Compound & Space group & System & Functional & Result & measured \\
\hline
CsCl & Pm$\bar{3}$m & - & LDA & unit cell dimension a 3.975 Å; ρ$_{calc}$ 4.451 g/cm³; mean NN distance 3.443 Å; minimum nearest-neighbour distance 3.443 Å & a = 4.12 Å, density = 3.988 g/cm³ (CsCl type) \\
Cu$_{3}$AgI$_{4}$ & P$\bar{4}$3m & Te substituting for I, 25% Te doping & PBEsol & unit cell dimension a 6.026 Å; relative variation of the volume per atom -1.582 % & - \\
ordered Ta$_{1.5}$Nb$_{0.5}$O$_{5}$ & Amm2 & - & PBEsol & unit cell dimension a 7.141 Å; unit-cell parameter b 7.149 Å; cell length c 9.481 Å & - \\
ordered Sc$_{3}$In$_{0.5}$Al$_{0.5}$C & P4/mmm & - & PBEsol & unit cell dimension a 4.488 Å; cell length c 8.977 Å & - \\